Calculated properties

crystal	symmetry	system	theory	remark	result
Al1 Cu2(001)	I4_1/amd, no. 141	16.7 Å film	HSE06	-	work function 4.51 eV
As1 Pt5 Y1	P4/mmm, no. 123	Pt_As⁰, 28-atom cell, from the pure elements	HSE06	doubtful: it includes the strain energy of another functional's geometry	ΔE_f 2.25 eV
La6NO5	C2/m	-	r²SCAN+SOC	-	D(E) averaged from about 0.4 eV below to about 0.4 eV above E_F 0.425 states/eV per atom
Al1 B1 In1 P3(010)	Imm2, no. 44	7.4 Å film	HSEsol	-	ionization potential 5.04 eV